At the r2SCAN+rVV10 level, CuAuTe [C2/m] shows a mean Bader effective charge Q_B of Cu of 0.32 e, a mean Bader effective charge Q_B of Au of -0.31 e and a mean Bader effective charge Q_B of Te of 0.00 e.

At the r2SCAN+rVV10 level, C14H28N4O18S2V2 [No. 2] shows an antiferromagnetic transition temperature of 0.40 K, a mean-field estimate of the ordering temperature of 4.2 K and a Curie-Weiss temperature θ_CW of -4.1 K.

According to r2SCAN, Cs8HfMo6O24 [No. 12] has an effective mass of electrons at an angle of 16° to the normal of the (100) plane of 4.0 m_0, a conduction-band effective mass at 16° from the c axis of 23 m_0 and an electron effective mass along [010] of 35 m_0.

At the r2SCAN level, AgMg2PuO6 [R3] shows a density-of-states mass of conduction electrons of 4.1 m_0, a N_C (300 K) of 2e+20 cm^-3, a spacing of the two lowest conduction bands in the spin channel of the CBM of 0.15 eV, a hole effective mass m_p* of 8.7 m_0, a hole DOS effective mass of 16 m_0 and an effective density of states in the valence band at 300 K of 1.6e+21 cm^-3.